crystal & system & method & remark & atomic magnetic moment of Zn [μB] & distance between Zn and the closest atom [angstrom] \\
\hline
Zn on Cu's site in amorphous Cu50Zr50 & mean over sites & r2SCAN meta-GGA & a learned potential made the glass & 0 & 2.49 \\